Simulation summary

1. TlZnLaMoO6 [#216]: GGA-PBE ρ 7.671 g cm⁻³, average nearest-neighbour interatomic distance 2.126 Å, unit cell dimension a 8.042 Å, avg. NN distance at the Zn site (6 neighbors) 2.095 Å